First-principles data

Crystal; Space group; Theory; Magnetization M [μB/atom]
orthorhombic Lu5Ge4; #64; DFT-r2SCAN; 0.00
monoclinic SrCa(O2)2; #12; DFT-r2SCAN; 0.00